Formula; Space group; System; Theory; Remark; Result
tetragonal SrRuSi3 (1 0 0); I4mm; 4.2 Å film; r2SCAN+SOC; doubtful: it includes the strain energy of another functional's geometry; surface energy 1.1 J/m²
tetragonal V3W2Al (1 1 0); P4/mmm; 8.8 Å film; hybrid DFT (HSE06); -; density of states within about 0.2 eV of the Fermi level 0.632 states/eV per atom